r2SCAN run on amorphous In-Zn-O with In:Zn = 1:5, O atom (neighbours Zn at 1.93 Å (which has 4 O), Zn at 2.05 Å (4 O), In at 2.16 Å (6 O), In at 2.23 Å (6 O); 5.12 Å from the defect) at interstitial H (charge 0; as H on metal; nearest metals Zn at 1.7 Å, Zn at 1.7 Å, In at 2.8 Å, Zn at 3.0 Å and In at 3.0 Å) (remark: a learned potential made the glass; the structure isn't a minimum in HSE06; this form is never the stable one in HSE06) finished: oxygen-17 isotropic hyperfine coupling (HFC) = -11.8 MHz, ¹⁷O hyperfine coupling A_xx (smallest-magnitude principal value) = 1.8 MHz, ¹⁷O hyperfine coupling A_yy (intermediate-magnitude principal value) = 2.1 MHz, principal ¹⁷O hyperfine coupling constant of largest magnitude = -39.4 MHz
HSE06 on r2SCAN geometries run on a-Ga2O3, O atom (neighbours Ga at 1.85 Å (which has 3 O), Ga at 1.87 Å (5 O), Ga at 1.99 Å (6 O); 2.9 Å from the defect) at an O vacancy holding one H (charge 0; as H on metal; the missing O was bonded to 3 Ga; nearest metals Ga at 1.6 Å, Ga at 1.8 Å, Ga at 2.0 Å, Ga at 3.2 Å and Ga at 3.4 Å) (remark: not checked against measurements; a learned potential made the glass; this form is never the stable one in HSE06) finished: oxygen-17 isotropic hyperfine coupling (HFC) = -49.1 MHz, ¹⁷O hyperfine coupling A_xx (smallest-magnitude principal value) = -36.9 MHz, ¹⁷O hyperfine coupling A_yy (intermediate-magnitude principal value) = -36.9 MHz, principal ¹⁷O hyperfine coupling constant of largest magnitude = -73.4 MHz
LAK on r2SCAN geometries run on amorphous In-Zn-O with In:Zn = 1:1, O atom (neighbours Zn at 1.97 Å (which has 3 O), Zn at 1.99 Å (4 O), Zn at 2.00 Å (4 O), In at 2.34 Å (5 O); 2.97 Å from the defect) at an O vacancy (charge +1; the missing O was bonded to 1 In and 2 Zn; nearest metals Zn at 1.7 Å, Zn at 1.9 Å, In at 2.1 Å, Zn at 3.4 Å and Zn at 3.5 Å) (remark: not checked against measurements; a learned potential made the glass; this form is never the stable one in HSE06) finished: oxygen-17 isotropic hyperfine coupling (HFC) = -16.2 MHz, ¹⁷O hyperfine coupling A_xx (smallest-magnitude principal value) = -7.9 MHz, ¹⁷O hyperfine coupling A_yy (intermediate-magnitude principal value) = -8.1 MHz, principal ¹⁷O hyperfine coupling constant of largest magnitude = -32.6 MHz
r2SCAN run on amorphous In-Ga oxide (In:Ga = 1:2), O atom (neighbours Ga at 1.86 Å (which has 4 O), In at 2.07 Å (4 O), In at 2.08 Å (5 O); 1.92 Å from the defect) at an O vacancy (charge +1; the missing O was bonded to 4 In; nearest metals In at 2.2 Å, In at 2.3 Å, In at 2.3 Å, Ga at 3.3 Å and Ga at 3.6 Å) (remark: not checked against measurements; a learned potential made the glass; it may ionize in a larger cell; this form is never the stable one in HSE06) finished: oxygen-17 isotropic hyperfine coupling (HFC) = -109 MHz, ¹⁷O hyperfine coupling A_xx (smallest-magnitude principal value) = -101 MHz, ¹⁷O hyperfine coupling A_yy (intermediate-magnitude principal value) = -102 MHz, principal ¹⁷O hyperfine coupling constant of largest magnitude = -124 MHz
LAK on r2SCAN geometries run on amorphous InGaZnO4 (cooled at 270 K/ps), O atom (neighbours Ga at 1.92 Å (which has 4 O), In at 2.19 Å (3 O), In at 2.34 Å (5 O), In at 2.40 Å (6 O); 2.75 Å from the defect) at an O vacancy holding one H (charge 0; as H on metal; the missing O was bonded to 2 In and 2 Zn; nearest metals Zn at 1.9 Å, In at 2.0 Å, In at 2.5 Å, Zn at 2.8 Å and In at 3.5 Å) (remark: not checked against measurements; a learned potential made the glass; this form is never the stable one in HSE06) finished: oxygen-17 isotropic hyperfine coupling (HFC) = -32.3 MHz, ¹⁷O hyperfine coupling A_xx (smallest-magnitude principal value) = -22.3 MHz, ¹⁷O hyperfine coupling A_yy (intermediate-magnitude principal value) = -22.6 MHz, principal ¹⁷O hyperfine coupling constant of largest magnitude = -51.9 MHz
LAK on r2SCAN geometries run on amorphous In-Ga-Zn oxide (In:Ga:Zn = 1:1:2), O atom (neighbours Zn at 1.87 Å (which has 4 O), In at 2.12 Å (5 O), In at 2.15 Å (6 O), Zn at 2.23 Å (5 O); 2.39 Å from the defect) at interstitial H (charge 0; as H on metal; nearest metals Zn at 1.8 Å, Ga at 2.7 Å, Zn at 2.9 Å, In at 2.9 Å and In at 3.2 Å) (remark: a learned potential made the glass; the structure isn't a minimum in HSE06; this form is never the stable one in HSE06) finished: oxygen-17 isotropic hyperfine coupling (HFC) = -50.7 MHz, ¹⁷O hyperfine coupling A_xx (smallest-magnitude principal value) = -37.6 MHz, ¹⁷O hyperfine coupling A_yy (intermediate-magnitude principal value) = -37.8 MHz, principal ¹⁷O hyperfine coupling constant of largest magnitude = -76.6 MHz
LAK on r2SCAN geometries run on a-In–Ga–Zn–O with cation ratio In:Ga:Zn = 2:3:1, O atom (neighbours Ga at 1.84 Å (which has 4 O), Zn at 1.99 Å (5 O), In at 2.11 Å (5 O); 2.63 Å from the defect) at interstitial H (charge 0; as H on metal; nearest metals Zn at 1.9 Å, Zn at 1.9 Å, In at 2.8 Å, In at 3.0 Å and Ga at 3.2 Å) (remark: a learned potential made the glass; this form is never the stable one in HSE06) finished: oxygen-17 isotropic hyperfine coupling (HFC) = -13.1 MHz, ¹⁷O hyperfine coupling A_xx (smallest-magnitude principal value) = -1.4 MHz, ¹⁷O hyperfine coupling A_yy (intermediate-magnitude principal value) = -1.8 MHz, principal ¹⁷O hyperfine coupling constant of largest magnitude = -36.3 MHz
HSE06 on r2SCAN geometries run on amorphous In-Zn-O with In:Zn = 1:3, O atom (neighbours Zn at 1.95 Å (which has 4 O), Zn at 1.99 Å (4 O), Zn at 2.00 Å (4 O), Zn at 2.02 Å (4 O); 2.69 Å from the defect) at interstitial H (charge 0; as H on metal; nearest metals Zn at 1.7 Å, Zn at 2.1 Å, Zn at 2.5 Å, Zn at 2.8 Å and Zn at 3.1 Å) (remark: a learned potential made the glass; the structure isn't a minimum in HSE06; this form is never the stable one in HSE06) finished: oxygen-17 isotropic hyperfine coupling (HFC) = -19.3 MHz, ¹⁷O hyperfine coupling A_xx (smallest-magnitude principal value) = -5.7 MHz, ¹⁷O hyperfine coupling A_yy (intermediate-magnitude principal value) = -5.8 MHz, principal ¹⁷O hyperfine coupling constant of largest magnitude = -46.4 MHz
LAK on r2SCAN geometries run on amorphous Ga-Zn-O with Ga:Zn = 1:5, O atom (neighbours Ga at 1.87 Å (which has 4 O), Zn at 1.90 Å (3 O), Zn at 2.01 Å (5 O), Zn at 2.20 Å (5 O); 3.04 Å from the defect) at an O vacancy (charge +1; the missing O was bonded to 4 Zn; nearest metals Zn at 1.8 Å, Zn at 1.9 Å, Zn at 2.0 Å, Zn at 2.4 Å and Zn at 3.1 Å) (remark: not checked against measurements; a learned potential made the glass; this form is never the stable one in HSE06) finished: oxygen-17 isotropic hyperfine coupling (HFC) = -36.1 MHz, ¹⁷O hyperfine coupling A_xx (smallest-magnitude principal value) = -26.1 MHz, ¹⁷O hyperfine coupling A_yy (intermediate-magnitude principal value) = -26.4 MHz, principal ¹⁷O hyperfine coupling constant of largest magnitude = -55.8 MHz
LAK on r2SCAN geometries run on a-In–Ga–Zn–O with cation ratio In:Ga:Zn = 5:1:6, O atom (neighbours Zn at 1.93 Å (which has 4 O), Zn at 1.94 Å (4 O), In at 2.17 Å (5 O), In at 2.44 Å (6 O); 2.37 Å from the defect) at interstitial H (charge 0; as H on metal; nearest metals Zn at 1.8 Å, Zn at 1.8 Å, In at 2.1 Å, Zn at 2.9 Å and In at 3.5 Å) (remark: a learned potential made the glass; the structure isn't a minimum in HSE06; this form is never the stable one in HSE06) finished: oxygen-17 isotropic hyperfine coupling (HFC) = -32.9 MHz, ¹⁷O hyperfine coupling A_xx (smallest-magnitude principal value) = -10.1 MHz, ¹⁷O hyperfine coupling A_yy (intermediate-magnitude principal value) = -10.4 MHz, principal ¹⁷O hyperfine coupling constant of largest magnitude = -78.0 MHz
HSE06 on r2SCAN geometries run on amorphous Ga-Zn oxide (Ga:Zn = 5:1), O atom (neighbours Ga at 1.88 Å (which has 4 O), Ga at 1.88 Å (4 O), Ga at 1.92 Å (3 O); 2.96 Å from the defect) at an O vacancy holding one H (charge 0; as H on metal; the missing O was bonded to 2 Ga and 1 Zn; nearest metals Ga at 1.6 Å, Ga at 1.8 Å, Zn at 2.2 Å, Ga at 2.9 Å and Ga at 3.1 Å) (remark: not checked against measurements; a learned potential made the glass; it may ionize in a larger cell; this form is never the stable one in HSE06) finished: oxygen-17 isotropic hyperfine coupling (HFC) = -61.7 MHz, ¹⁷O hyperfine coupling A_xx (smallest-magnitude principal value) = -49.5 MHz, ¹⁷O hyperfine coupling A_yy (intermediate-magnitude principal value) = -49.9 MHz, principal ¹⁷O hyperfine coupling constant of largest magnitude = -85.7 MHz
HSE06 on r2SCAN geometries run on amorphous Ga-Zn-O with Ga:Zn = 1:2, O atom (neighbours Ga at 1.83 Å (which has 3 O), Zn at 1.95 Å (4 O), Zn at 2.01 Å (4 O); 3.25 Å from the defect) at an O vacancy (charge +1; the missing O was bonded to 1 Ga and 3 Zn; nearest metals Ga at 1.7 Å, Zn at 1.8 Å, Zn at 2.6 Å, Zn at 2.6 Å and Zn at 3.5 Å) (remark: not checked against measurements; a learned potential made the glass; this form is never the stable one in HSE06) finished: oxygen-17 isotropic hyperfine coupling (HFC) = -43.6 MHz, ¹⁷O hyperfine coupling A_xx (smallest-magnitude principal value) = -30.9 MHz, ¹⁷O hyperfine coupling A_yy (intermediate-magnitude principal value) = -31.6 MHz, principal ¹⁷O hyperfine coupling constant of largest magnitude = -68.2 MHz